DFT results

ScHfH4 (R-3m) by PBE -> density of states within about 0.2 eV of the Fermi energy 0.220 states/eV per atom
CoAu2CuSn4 (P2/m) by PBEsol -> density of states within about 0.2 eV of the Fermi energy 0.508 states/eV per atom
NaLiPd6 (C2/m), (001) in-plane biaxial strain of +2%, no out-of-plane cell relaxation by r2SCAN -> density of states within about 0.2 eV of the Fermi energy 1.105 states/eV per atom, E_strain 9.141 meV/atom, average in-plane stress (σxx + σyy)/2 (tensile > 0) 4.793 GPa
TiIrO4 (I-4m2), +2% uniaxial strain along [110] by revPBE -> density of states within about 0.2 eV of the Fermi energy 0.611 states/eV per atom
Mn2CoPd (P4/mmm) by r2SCAN -> density of states within about 0.2 eV of the Fermi energy 0.329 states/eV per atom, average Fermi velocity 5.614 10⁵ m/s, DOS spin polarization near EF 26.33 %, largest atomic spin magnetic moment 3.729 μB
Sr2ZrRuO6 (C2/m) by PBEsol -> density of states within about 0.2 eV of the Fermi energy 0.259 states/eV per atom, DOS spin polarization near EF -94.90 %, largest atomic spin magnetic moment 1.064 μB
Pd2SeTe, 2D form by optB88-vdW -> density of states within about 0.2 eV of the Fermi energy 0.786 states/eV per atom
AlGeSiO6 (P2), -1.6% biaxial strain in the (001) plane by LDA -> density of states within about 0.2 eV of the Fermi energy 0.771 states/eV per atom, E_strain 2.607 meV/atom, average in-plane stress (σxx + σyy)/2 (tensile > 0) -1.545 GPa
WTiS3Te (P3m1) by r2SCAN+rVV10 -> density of states within about 0.2 eV of the Fermi energy 0.421 states/eV per atom, largest atomic spin magnetic moment 0.557 μB
Ti3Ta2Co4Cu (P4mm), in the unit cell of Ti3Ta2Ru4Cu by r2SCAN -> density of states within about 0.2 eV of the Fermi energy 0.628 states/eV per atom, DOS spin polarization near EF 33.86 %, largest atomic spin magnetic moment 1.658 μB
IrCo (P63/mmc), biaxially strained by +3.6% in the (0001) plane by PBEsol (remark: not the ground state) -> density of states within about 0.2 eV of the Fermi energy 1.468 states/eV per atom, average Fermi velocity 2.868 10⁵ m/s, DOS spin polarization near EF -22.97 %, largest atomic spin magnetic moment 1.852 μB
CSi7 (R3), -1% uniaxial strain along [11-20] by PBEsol -> density of states within about 0.2 eV of the Fermi energy 0.146 states/eV per atom, E_strain 0.793 meV/atom, uniaxial tensile stress (negative in compression) -1.625 GPa
V2N (P-3m1), on the lattice of Ta2N by WC -> density of states within about 0.2 eV of the Fermi energy 0.692 states/eV per atom, average Fermi velocity 2.775 10⁵ m/s
1T-platinum ditelluride, uniaxial [0001] strain of +3%, laterally clamped by LDA -> density of states within about 0.2 eV of the Fermi energy 0.427 states/eV per atom, average Fermi velocity 5.345 10⁵ m/s
hafnium indium carbide MAX phase (P63/mmc), uniaxial [1-100] strain of +2.4%, laterally clamped by LDA -> density of states within about 0.2 eV of the Fermi energy 0.253 states/eV per atom
Hf3ZrN4 (Cmmm), in the unit cell of Hf3TiN4 by PW91 -> density of states within about 0.2 eV of the Fermi energy 0.300 states/eV per atom
Ba2SrSi6 (P-3m1) by LDA -> density of states within about 0.2 eV of the Fermi energy 0.302 states/eV per atom
CuIn4 (C2/m) by r2SCAN (remark: doubtful: it relaxed to a cell whose proportions differ from the given one's by over 8%) -> density of states within about 0.2 eV of the Fermi energy 0.400 states/eV per atom
fluorite-type lutetium dihydride (Fm-3m), biaxially strained by -0.75% in the (110) plane by PBEsol -> density of states within about 0.2 eV of the Fermi energy 0.191 states/eV per atom, average Fermi velocity 7.227 10⁵ m/s, E_strain 0.761 meV/atom, average in-plane stress (σxx + σyy)/2 (tensile > 0) -1.635 GPa
RuO2 (P42/mnm) by PBE -> density of states within about 0.2 eV of the Fermi energy 0.572 states/eV per atom
Nb3SnS8, 2D form by PBE -> density of states within about 0.2 eV of the Fermi energy 0.480 states/eV per atom
Cr2HfCN2 (I4/mmm) by PBE (remark: not the ground state) -> density of states within about 0.2 eV of the Fermi energy 0.575 states/eV per atom, DOS spin polarization near EF 63.79 %, largest atomic spin magnetic moment 2.555 μB
ZrNiSi4 (R-3m), on the lattice of TiNiSi4 by r2SCAN -> density of states within about 0.2 eV of the Fermi energy 0.237 states/eV per atom
MoSnSe4, 2D form by revPBE -> density of states within about 0.2 eV of the Fermi energy 0.556 states/eV per atom